We ran PBEsol on the (110) surface of WCr4 (I4/m) (9.2 Å film) and found that its DOS near EF (about ±0.2 eV) is 0.787 states/eV per atom.